First-principles data

crystal & symmetry & system & theory & remark & result \\
\hline
the aqueous equilibrium [ReO3(OH)(H2O)] + H4SiO4 ⇌ [ReO3(H3SiO4)(H2O)2] & - & ligand, in any protonation state: silicate & LC-ωPBE-D3(BJ)/SMD//B3LYP-D4 with no outer waters & not checked against measurements, and ωB97M-V/SMD's mean absolute error on binding constants is 8.1 log units & base-10 logarithm of the equilibrium constant at 25 °C -2.9 \\
gas-phase dissociation HfCl2(OtBu)⁺ → HfCl2⁺ + OtBu & - & - & ωB97M-V//ωB97X-D3(BJ) & not checked against measurements & dissociation energy at 0 K 5.99 eV \\
monoclinic ZrO$_2$($\bar{1}$11) ALD starting surface with 4.5 bridging hydroxyls (OH) per nm² & - & reaction O-Zr(NEtMe)3* + H2O → O-Zr(NEtMe)2(OH)* + HNEtMe (co-reactant's ligand exchange; following O-H* + Zr(NEtMe)4 → O-Zr(NEtMe)3* + HNEtMe; the grafted Zr is bonded to two O of the surface), periodic surface cell, 1.33 nm² & RPBE//r2SCAN+rVV10 & not checked against measurements & E$_{ads}$ before reaction (negative = bound) -0.43 eV; reaction energy ΔE, separated reactants → separated products -1.24 eV; best-site reaction energy including product desorption, from separated reactants to separated products (best of the sites found) -1.89 eV; E(adsorbed products) − E(separated reactants), before desorption -0.46 eV; product desorption energy -0.78 eV \\
an isolated pair of neutral Li and Au atoms & - & lowest electronic state found & scalar-relativistic r2SCAN & - & energy difference ΔE between the second-lowest and lowest electronic configurations found at a separation of 0.4 Å 0.40 eV; energy difference ΔE between the second-lowest and lowest electronic configurations found at a separation of 0.45 Å 0.52 eV; energy difference ΔE between the second-lowest and lowest electronic configurations found at a separation of 0.5 Å 0.57 eV; energy difference ΔE between the second-lowest and lowest electronic configurations found at a separation of 0.6 Å 0.60 eV; energy difference ΔE between the second-lowest and lowest electronic configurations found at a separation of 0.7 Å 0.64 eV; energy difference ΔE between the second-lowest and lowest electronic configurations found at a separation of 0.8 Å 0.72 eV \\
gaseous SiMe3(NHMe) & - & name: trimethyl(methylamino)silane & binary-encounter-Bethe (BEB) theory on Hartree-Fock orbitals with an ωB97M-V threshold & not checked against measurements & total EI cross section (70 eV) 17.1 Å²; total EI cross section (100 eV) 16.6 Å²; total EI cross section (200 eV) 13.0 Å²; total EI cross section (500 eV) 7.57 Å²; total EI cross section (1000 eV) 4.57 Å² \\
β-Si$_3$N$_4$ & P6$_3$/m & C interstitial defect (C$_{i}$), charge +3, spin 1/2, about Cs symmetry, nucleus: Si with 4 N at 1.70 to 1.87 Å, 2.35 Å from the atom with the most spin, mean of 2 alike & r2SCAN on HSE06 geometries & - & net unpaired spin inside the atomic Voronoi polyhedron 0.025 electrons \\
Hf$_{0.5}$Zr$_{0.5}$O$_2$, polar orthorhombic phase (Pca21) & - & (111) thin film, in-plane biaxial strain 0%, one Hf$_{16}$Zr$_{16}$O$_{64}$ quasirandom supercell, homogeneous ferroelectric switching along the polar/spacer layer-exchange path & r2SCAN+rVV10 & this method missed its lab check; another path to the same state is lower; real films switch at far lower fields & intrinsic coercive field from the maximum slope of the switching path, forward 15.2 MV/cm; homogeneous-switching coercive field from the path's steepest slope, backward 14.7 MV/cm \\
interstitial hydrogen in amorphous indium zinc oxide (In:Zn = 1:3) & - & model 5 (153 atoms/cell) & r2SCAN + transition-state theory & a learned potential made the glass; not checked against measurements & isotope ratio of diffusion coefficients D$_H$/D$_D$ at T = 100 °C 1.7; isotope ratio of diffusion coefficients D$_H$/D$_D$ at T = 200 °C 1.5; isotope ratio of diffusion coefficients D$_H$/D$_D$ at T = 300 °C 1.4; isotope ratio of diffusion coefficients D$_H$/D$_D$ at T = 400 °C 1.4 \\
gaseous Ga(MeCp)3 & - & - & PBE0-D3(BJ) & - & closest Ga-C separation between the central atom and its ligands 2.014 Å; longest Ga-C bond length, centre to ligand 3.382 Å; partial charge on the central Ga from IAO population analysis 0.89 e; QTAIM atomic charge q(Ga) at the central atom 1.30 e \\
Ta(CH2) adsorbed on Si-terminated TaSi2(10-12) & - & - & r2SCAN+rVV10//rev-vdW-DF2 & the same calculation in rev-vdW-DF2 missed its lab check & formation energy w.r.t. Ta(s) + CH$_4$(g) + H$_2$(g) 1.08 eV \\
Si vacancy near the interface of SiO2 on Si(001) under 1.5% biaxial tension & - & 2.1 Å into Si from interface 1, 4-fold Si-coordinated site & HISS & one site in one model; a metastable level in HSE06; the defect moves or rebonds away from this site; includes a wider rearrangement of the stack; the same calculation in HSE06 missed its lab check & energy of the +2/+1 charge transition level above the valence-band maximum of silicon 0.30 eV; energy of the +1/0 charge transition level above the valence-band maximum of silicon 0.35 eV \\
pristine (100) surface of TiN & - & reaction [C5H9O2]* + Ru(EtCp)2 → EtCp* + [C5H9O2]Ru(EtCp)* (Ru(EtCp)2 = bis(ethylcyclopentadienyl)ruthenium) at a full inhibitor layer of pivalic acid (bound by tBuCOOH → C5H9O2* + ½ H2; 3.9 per nm²), less one molecule per cell,, 1.78 nm² surface unit cell, gas-phase pressure of 10 Pa & transition-state theory on r2SCAN+rVV10 & not checked against measurements; a lower path may exist; a structure isn't fully relaxed; from a constrained structure, not a true saddle; its electronic state is in doubt; with estimated vibrations & E$_a$(from adsorbed state, 250 °C) in the Arrhenius rate law 7.19 eV; log10(ν / s⁻¹) of the reaction out of the adsorbed state at 250 °C 13.5; log10(k/s⁻¹) from the adsorbed state at 250 °C -55.8 \\